{"formula": "Ca2BeAsP", "sg": "C2/m", "case": "(100) surface", "xc": "HSE06, as a correction to r²SCAN+rVV10", "ionization energy (HSE06) [eV]": 3.40, "depth of the HSE06 conduction band minimum below the vacuum level [eV]": 2.08}
{"formula": "calcium orthogermanate (Ca₂GeO₄)", "sg": "Fd-3m, No. 227", "case": "(100) slab, atoms: as cut", "xc": "HSE06, as a correction to r²SCAN+rVV10", "ionization energy (HSE06) [eV]": 6.77, "depth of the HSE06 conduction band minimum below the vacuum level [eV]": 2.57}
{"formula": "(111)-oriented zirconium nickel tin half-Heusler surface", "xc": "HSE06, as a correction to r²SCAN+rVV10", "remark": "from the mean of two faces 1.1 eV apart; about 0.4 eV more on a face of like energy", "ionization energy (HSE06) [eV]": 4.05, "E_vac − E_CBM (HSE06, most stable face) [eV]": 3.46}
{"formula": "Nd2O2Se", "sg": "P-3m1", "case": "(01-11) surface", "xc": "HSE06, as a correction to r²SCAN+rVV10", "remark": "4f levels left out", "ionization energy (HSE06) [eV]": 5.37, "depth of the HSE06 conduction band minimum below the vacuum level [eV]": 2.23}
{"formula": "Ca₃CdO₄ (calcium cadmium oxide)", "sg": "Cmmm, No. 65", "case": "(010) slab", "xc": "HSE06, as a correction to r²SCAN+rVV10", "remark": "from the mean of two faces 0.5 eV apart", "ionization energy (HSE06) [eV]": 5.16, "E_vac − E_CBM (HSE06, most stable face) [eV]": 0.75}
{"formula": "AgHg₂InTe₄ (silver mercury indium telluride)", "sg": "I-42m, No. 121", "case": "(110) slab", "xc": "HSE06, as a correction to r²SCAN+rVV10", "ionization energy (HSE06) [eV]": 5.27, "depth of the HSE06 conduction band minimum below the vacuum level [eV]": 4.69}
{"formula": "(001)-oriented monoclinic aluminium niobate surface", "xc": "HSE06, as a correction to r²SCAN+rVV10", "ionization energy (HSE06) [eV]": 8.32, "depth of the HSE06 conduction band minimum below the vacuum level [eV]": 3.21}
{"formula": "(010)-oriented Ca₂PO₃N surface", "sg": "Pnma, No. 62", "xc": "HSE06, as a correction to r²SCAN", "remark": "about 1.6 eV less on a face of like energy", "ionization energy (HSE06) [eV]": 6.00, "depth of the HSE06 conduction band minimum below the vacuum level [eV]": 0.58}
{"formula": "(001)-oriented SbSe₂ surface", "sg": "C2/m, No. 12", "xc": "HSE06, as a correction to r²SCAN+rVV10", "ionization energy (HSE06) [eV]": 5.05, "depth of the HSE06 conduction band minimum below the vacuum level [eV]": 3.97}
{"formula": "(001)-oriented Ag₂ZnSiTe₄ surface", "sg": "I-42m, No. 121", "xc": "HSE06, as a correction to r²SCAN+rVV10", "ionization energy (HSE06) [eV]": 4.69, "depth of the HSE06 conduction band minimum below the vacuum level [eV]": 3.59}
{"formula": "LiInSe2", "sg": "Pna21", "case": "(010) surface, atoms: as cut", "xc": "HSE06, as a correction to r²SCAN+rVV10", "ionization energy (HSE06) [eV]": 5.90, "depth of the HSE06 conduction band minimum below the vacuum level [eV]": 3.24}
{"formula": "(0001)-oriented ilmenite-type ZnMnO₃ surface", "xc": "HSE06, as a correction to r²SCAN+U+rVV10", "ionization energy (HSE06) [eV]": 7.23, "E_vac − E_CBM (HSE06, most stable face) [eV]": 3.91}
{"formula": "(110)-oriented GaCrTeO₆ surface", "sg": "P4₂nm, No. 102", "xc": "HSE06, as a correction to r²SCAN+rVV10", "ionization energy (HSE06) [eV]": 8.21, "depth of the HSE06 conduction band minimum below the vacuum level [eV]": 4.72}
{"formula": "alpha-PbSnF4", "sg": "P4/nmm", "case": "(001) surface", "xc": "HSE06, as a correction to r²SCAN+rVV10", "remark": "the crystal distorts in a learned potential", "ionization energy (HSE06) [eV]": 6.25, "E_vac − E_CBM (HSE06, most stable face) [eV]": 2.02}
{"formula": "BiTiNbO6", "sg": "P1", "case": "(001) surface", "xc": "HSE06, as a correction to r²SCAN+rVV10", "remark": "a learned potential puts a cut that couldn't be used 0.21 J/m² lower", "ionization energy (HSE06) [eV]": 6.73, "depth of the HSE06 conduction band minimum below the vacuum level [eV]": 3.03}
{"formula": "(100)-oriented Mn₂GeSe₄ olivine surface", "xc": "HSE06, as a correction to r²SCAN+rVV10", "ionization energy (HSE06) [eV]": 6.11, "E_vac − E_CBM (HSE06, most stable face) [eV]": 4.79}